DFT results

near-interfacial V_O defect containing 2 added H atoms, a-SiO2 on a-InGaZnO4, at a depth of 5.6 Å in amorphous SiO2 from interface 2
functional: HISS
remark: one site in one model; the passivant doesn't stay bonded at the defect; includes a wider rearrangement of the stack; an unsure charge correction; its depth differs with its charge; not checked against measurements
ΔE_pass relative to H2 molecules, EF at mid-gap of a-InGaZnO4 (negative = exothermic): -4.08 eV

C occupying a lattice site of Si with additional H near the interface between a film of Si3N4 and its Si(001) substrate, Si side of interface 1, d = 3.8 Å
functional: r2SCAN
remark: one site in one model; not checked against measurements
passivation energy relative to H2 molecules (negative if exothermic) with the Fermi level at Si midgap: -0.41 eV

W on Ga's site with added H near the interface of amorphous HfO2 on amorphous InGaZnO4, 2.8 Å into the amorphous InGaZnO4 from interface 1
functional: HISS
remark: one site in one model; includes a wider rearrangement of the stack; an unsure charge correction; its depth differs with its charge; not checked against measurements
ΔE_pass relative to H2 molecules, EF at mid-gap of a-InGaZnO4 (negative = exothermic): -1.90 eV

C dangling bond (backed by three C) with added H near the interface of SiO2 on diamond(111), 0.9 Å into the diamond from interface 2
functional: HSE06
remark: one site in one model; a lower structure may be missing; not checked against measurements
passivation reaction energy (negative if exothermic) exchanging atoms with H2 molecules (Fermi level at mid-gap of diamond): -2.25 eV

an O vacancy with added H near the interface of amorphous Hf0.5Zr0.5O2 on amorphous SiO2, 1.2 Å into the amorphous Hf0.5Zr0.5O2 from interface 1
functional: r2SCAN
remark: one site in one model; a nearby site is lower; a lower state of another sort isn't counted; a lower structure may be missing; the passivant doesn't stay bonded at the defect; includes a wider rearrangement of the stack; not checked against measurements
ΔE_pass relative to H2 molecules, EF at mid-gap of a-Hf0.5Zr0.5O2 (negative = exothermic): -0.76 eV

a Ge vacancy with added 4 H near the interface of pseudomorphic Si0.5Ge0.5 on Si(001), 3.5 Å into the Si0.5Ge0.5 from interface 1
functional: HISS
remark: one site in one model; not checked against measurements
passivation energy ΔE_pass w.r.t. molecular H2 at EF − E_VBM = Eg/2 in Si0.5Ge0.5 (< 0 if exothermic): -2.68 eV

B on Si's site with added H near the interface of HfO2 on Si(001), 8.6 Å into the Si from interface 1, the upper (001) face of Si against HfO2
functional: HISS
remark: one site in one model; not checked against measurements
passivation energy relative to H2 molecules (negative if exothermic) with the Fermi level at Si midgap: 0.31 eV

C_O-H complex near the a-Al2O3/a-InGaZnO4 interface, at a depth of 6.9 Å in amorphous InGaZnO4 from interface 1
functional: HISS
remark: one site in one model; includes a wider rearrangement of the stack; an unsure charge correction; the passivant doesn't stay bonded at the defect; its depth differs with its charge; not checked against measurements
ΔE_pass relative to H2 molecules, EF at mid-gap of a-InGaZnO4 (negative = exothermic): -2.01 eV

near-interfacial V_O defect containing 2 added H atoms, a-Al2O3 on a-SiO2, at a depth of 0.5 Å in amorphous SiO2 from interface 1
functional: r2SCAN
remark: one site in one model; not checked against measurements
ΔE_pass relative to H2 molecules, EF at mid-gap of a-Al2O3 (negative = exothermic): -0.49 eV

oxygen vacancy with incorporated hydrogen near the interface between amorphous HfO2 and the amorphous Al2O3 beneath it, at a depth of 0.1 Å in amorphous Al2O3 from interface 1
functional: HSE06
remark: one site in one model; the defect moves or rebonds away from this site; a lower structure may be missing; the passivant doesn't stay bonded at the defect; its depth differs with its charge; not checked against measurements
ΔE_pass relative to H2 molecules, EF at mid-gap of a-HfO2 (negative = exothermic): -0.22 eV

Mg on Ga's site with added H near the interface of Al2O3 on GaN(0001), 6.2 Å from the Al2O3/Ga-face GaN(0001) interface (interface 1), on the GaN side
functional: HISS
remark: one site in one model; not checked against measurements
passivation energy ΔE_pass w.r.t. molecular H2 at EF − E_VBM = Eg/2 in GaN (< 0 if exothermic): -0.08 eV

C_O-H complex near the a-HfO2/a-InGa3Zn2O8 interface, at a depth of 1.9 Å in amorphous InGa3Zn2O8 from interface 1
functional: HSE06
remark: one site in one model; includes a wider rearrangement of the stack; an unsure charge correction; the passivant doesn't stay bonded at the defect; not checked against measurements
ΔE_pass relative to H2 molecules, EF at mid-gap of a-InGa3Zn2O8 (negative = exothermic): -1.73 eV